{"compound": "Ge2BiSb3Te8", "space_group": "Pm", "method": "rev-vdW-DF2", "mixing energy relative to GeBi2Te4 and GeSb2Te4 in the R-3m structure [meV/atom]": 0.561}